- AgTe5 (Cmcm): r2SCAN+rVV10 ε″ (interband, 3 eV) 3.6, ε″ (interband, 5 eV) 2.9
- AuGeTe2 (Pmm2): r2SCAN+rVV10 ε″ (interband, 0.5 eV) 64, ε″ (interband, 0.75 eV) 55, ε″ (interband, 1 eV) 58, ε″ (interband, 1.25 eV) 53, ε″ (interband, 1.5 eV) 42, ε″ (interband, 2 eV) 32
- TiNiPtIn (F-43m): r²SCAN ε″ (interband, 0.5 eV) 49, ε″ (interband, 0.75 eV) 46, ε″ (interband, 1 eV) 20, ε″ (interband, 1.25 eV) 15, ε″ (interband, 1.5 eV) 16, ε″ (interband, 2 eV) 21
- ZrNbAl4 (F-43m): r²SCAN ε″ (interband, 0.5 eV) 80, ε″ (interband, 0.75 eV) 37, ε″ (interband, 1 eV) 28, ε″ (interband, 1.25 eV) 21, ε″ (interband, 1.5 eV) 20, ε″ (interband, 2 eV) 25
- Fe2WAl (P4/mmm): r²SCAN ε″ (interband, 0.5 eV) 34, ε″ (interband, 0.75 eV) 40, ε″ (interband, 1 eV) 45, ε″ (interband, 1.25 eV) 35, ε″ (interband, 1.5 eV) 29, ε″ (interband, 2 eV) 18
- La2Pt4In3 (Cmce): r²SCAN ε″ (interband, 0.5 eV) 81, ε″ (interband, 0.75 eV) 55, ε″ (interband, 1 eV) 45, ε″ (interband, 1.25 eV) 30, ε″ (interband, 1.5 eV) 22, ε″ (interband, 2 eV) 15
- ScNi5P2 (Immm): r²SCAN ε″ (interband, 3 eV) 12, ε″ (interband, 5 eV) 6.3
- Sr4Rh2Zn3 (C2/m): r²SCAN ε″ (interband, 0.5 eV) 66, ε″ (interband, 0.75 eV) 36, ε″ (interband, 1 eV) 25, ε″ (interband, 1.25 eV) 21, ε″ (interband, 1.5 eV) 13, ε″ (interband, 2 eV) 9.5
- LaMgNiCd (Cmc21): r²SCAN ε″ (interband, 3 eV) 11, ε″ (interband, 5 eV) 4.9
- Ag2AuGe (C2/c): r²SCAN ε″ (interband, 3 eV) 7.8, ε″ (interband, 5 eV) 5.0
- Hf6RhGa2 (P-62m): r²SCAN ε″ (interband, 3 eV) 16, ε″ (interband, 5 eV) 10
- Y2NiPd3Al4 (P-4m2): r²SCAN ε″ (interband, 0.5 eV) 92, ε″ (interband, 0.75 eV) 38, ε″ (interband, 1 eV) 23, ε″ (interband, 1.25 eV) 17, ε″ (interband, 1.5 eV) 15, ε″ (interband, 2 eV) 9.7
- Ca7Bi3O2 (Cmmm): r2SCAN+rVV10 ε″ (interband, 3 eV) 9.8, ε″ (interband, 5 eV) 7.7
- DyNiGe2 (Cmcm): r²SCAN ε″ (interband, 0.5 eV) 49, ε″ (interband, 0.75 eV) 34, ε″ (interband, 1 eV) 23, ε″ (interband, 1.25 eV) 22, ε″ (interband, 1.5 eV) 18, ε″ (interband, 2 eV) 16
- Sr5Al9 (R-3m): r²SCAN ε″ (interband, 3 eV) 14, ε″ (interband, 5 eV) 4.6
- La2YAg3 (P4/mmm): r²SCAN ε″ (interband, 0.5 eV) 49, ε″ (interband, 0.75 eV) 36, ε″ (interband, 1 eV) 29, ε″ (interband, 1.25 eV) 17, ε″ (interband, 1.5 eV) 13, ε″ (interband, 2 eV) 8.8
- Ca2Rh4Sn3Sb (P-4m2): r²SCAN ε″ (interband, 0.5 eV) 75, ε″ (interband, 0.75 eV) 46, ε″ (interband, 1 eV) 36, ε″ (interband, 1.25 eV) 33, ε″ (interband, 1.5 eV) 25, ε″ (interband, 2 eV) 11
- TaNb2Sn (P42/mmc): r²SCAN ε″ (interband, 3 eV) 20, ε″ (interband, 5 eV) 10
- MgHf3 (I4/mmm): r²SCAN ε″ (interband, 3 eV) 13, ε″ (interband, 5 eV) 6.2
- Cu11Ga (Cmmm): r²SCAN ε″ (interband, 0.5 eV) 73, ε″ (interband, 0.75 eV) 24, ε″ (interband, 1 eV) 9.3, ε″ (interband, 1.25 eV) 4.7, ε″ (interband, 1.5 eV) 3.1, ε″ (interband, 2 eV) 5.6
- CoNi2AuN (P4/mmm): r²SCAN ε″ (interband, 3 eV) 13, ε″ (interband, 5 eV) 10
- HfPt7Si2 (I4/mmm): r²SCAN ε″ (interband, 0.5 eV) 20, ε″ (interband, 0.75 eV) 26, ε″ (interband, 1 eV) 28, ε″ (interband, 1.25 eV) 19, ε″ (interband, 1.5 eV) 20, ε″ (interband, 2 eV) 27
- Sr3Pd2As4 (C2/m): r²SCAN ε″ (interband, 0.5 eV) 9.5, ε″ (interband, 0.75 eV) 3.9, ε″ (interband, 1 eV) 4.7, ε″ (interband, 1.25 eV) 5.2, ε″ (interband, 1.5 eV) 5.6, ε″ (interband, 2 eV) 14
- Y6SiAs2Te3 (C2/m): r2SCAN+rVV10 ε″ (interband, 3 eV) 8.2, ε″ (interband, 5 eV) 9.8
- LaAuSn (P63/mmc): r²SCAN ε″ (interband, 0.5 eV) 11, ε″ (interband, 0.75 eV) 25, ε″ (interband, 1 eV) 47, ε″ (interband, 1.25 eV) 31, ε″ (interband, 1.5 eV) 29, ε″ (interband, 2 eV) 14
- Pt5Ag4 (I4/mmm): r²SCAN ε″ (interband, 3 eV) 10, ε″ (interband, 5 eV) 5.0
- Ag9In2Ga (P4/mmm): r²SCAN ε″ (interband, 0.5 eV) 33, ε″ (interband, 0.75 eV) 25, ε″ (interband, 1 eV) 28, ε″ (interband, 1.25 eV) 21, ε″ (interband, 1.5 eV) 15, ε″ (interband, 2 eV) 6.0
- Pd6Cu5Se (Immm): r²SCAN ε″ (interband, 0.5 eV) 83, ε″ (interband, 0.75 eV) 63, ε″ (interband, 1 eV) 52, ε″ (interband, 1.25 eV) 38, ε″ (interband, 1.5 eV) 31, ε″ (interband, 2 eV) 19
- Rh4Ir2Pt3 (C2/m): r²SCAN ε″ (interband, 3 eV) 15, ε″ (interband, 5 eV) 4.0
- Rh2ZnIn (Fm-3m): r²SCAN ε″ (interband, 3 eV) 11, ε″ (interband, 5 eV) 4.4
- LuNi2O4 (Fd-3m): r2SCAN+U ε″ (interband, 0.5 eV) 14, ε″ (interband, 0.75 eV) 7.5, ε″ (interband, 1 eV) 3.2, ε″ (interband, 1.25 eV) 0.04, ε″ (interband, 1.5 eV) 0.17, ε″ (interband, 2 eV) 6.3
- TiRhZn (P-3m1): r²SCAN ε″ (interband, 0.5 eV) 60, ε″ (interband, 0.75 eV) 32, ε″ (interband, 1 eV) 34, ε″ (interband, 1.25 eV) 43, ε″ (interband, 1.5 eV) 33, ε″ (interband, 2 eV) 20